Crystal, Symmetry, Method, Result
tetragonal NiCo₃S₄, I4̄2m, r²SCAN+rVV10, ρ_calc 4.49 g cm⁻³; E_compound − E_competing phases 50 meV per atom; cohesive energy (E_coh) 4.48 eV per atom; density of states at the Fermi level 0.39 per eV per atom
rhombohedral Cd₅Fe₁₈O₃₂, R3m, r²SCAN+U, ρ_calc 5.39 g cm⁻³; E_compound − E_competing phases 51 meV per atom
tetragonal Hf₂TiNbGa₂, P4̄m2, r2SCAN, ρ_calc 9.66 g cm⁻³; E_compound − E_competing phases 38 meV per atom; cohesive energy (E_coh) 5.37 eV per atom; density of states at the Fermi level 0.76 per eV per atom
Sc3GaN4, Pmn21, r2SCAN, ρ_calc 4.72 g cm⁻³; E_compound − E_competing phases 48 meV per atom; cohesive energy (E_coh) 6.01 eV per atom
rhombohedral ErFeZn₂, R3m, r2SCAN, ρ_calc 8.87 g cm⁻³; E_compound − E_competing phases 97 meV per atom; density of states at the Fermi level 0.64 per eV per atom
TaCrMnC2P, P63mc, r2SCAN, ρ_calc 8.54 g cm⁻³; cohesive energy (E_coh) 5.93 eV per atom; density of states at the Fermi level 0.187 per eV per atom
trigonal SnMoN, P321, r²SCAN+rVV10, ρ_calc 6.53 g cm⁻³; E_compound − E_competing phases 133 meV per atom; cohesive energy (E_coh) 5.03 eV per atom; density of states at the Fermi level 0.24 per eV per atom
triclinic Sr₅VSb₄, P1, r2SCAN, ρ_calc 4.81 g cm⁻³; E_compound − E_competing phases 52 meV per atom; cohesive energy (E_coh) 3.46 eV per atom
orthorhombic SrMg₄O₅, Immm, r2SCAN, ρ_calc 4.00 g cm⁻³; E_compound − E_competing phases 92 meV per atom; cohesive energy (E_coh) 5.17 eV per atom
orthorhombic CrGe₃, Cmmm, r2SCAN, ρ_calc 5.47 g cm⁻³; E_compound − E_competing phases 46 meV per atom; cohesive energy (E_coh) 3.74 eV per atom; density of states at the Fermi level 0.13 per eV per atom
W2Be2C3, P63/mmc, r2SCAN, ρ_calc 11.35 g cm⁻³; E_compound − E_competing phases 177 meV per atom; cohesive energy (E_coh) 6.67 eV per atom; density of states at the Fermi level 0.17 per eV per atom
rhombohedral Mo₂Se₅, R3̄m, r²SCAN+rVV10, ρ_calc 6.41 g cm⁻³; E_compound − E_competing phases 193 meV per atom; cohesive energy (E_coh) 4.10 eV per atom; density of states at the Fermi level 0.43 per eV per atom
trigonal Y₂PaC₂, P3̄m1, r2SCAN, ρ_calc 7.01 g cm⁻³; cohesive energy (E_coh) 6.46 eV per atom; density of states at the Fermi level 0.662 per eV per atom
monoclinic Mg₃ZrO₅, Pc, r²SCAN+rVV10, ρ_calc 4.32 g cm⁻³; E_compound − E_competing phases 42 meV per atom; cohesive energy (E_coh) 6.09 eV per atom
monoclinic Pt₄Ge₅, P2₁/m, r2SCAN, ρ_calc 12.30 g cm⁻³; E_compound − E_competing phases 6 meV per atom; cohesive energy (E_coh) 5.11 eV per atom; density of states at the Fermi level 0.25 per eV per atom
hexagonal lutetium manganite, P6₃cm, r²SCAN+U, ρ_calc 7.72 g cm⁻³; E_compound − E_competing phases -35 meV per atom